DFT results

| compound | symmetry | functional | remark | average high-frequency dielectric constant | n∞ (orientational average) |
|---|---|---|---|---|---|
| ordered BeZnSe1.5S0.5 | Cm, No. 8 | DFT (PBEsol) | - | 6.487 | 2.547 |
| CdGa4P4S | R3m, No. 160 | HLE16 | - | 7.503 | 2.739 |
| LuTeH | P-6m2 | DFT (r2SCAN) | - | 9.995 | 3.162 |
| TlPbTeBr | R3m, No. 160 | DFT (PBEsol) | doubtful | 10.28 | 3.206 |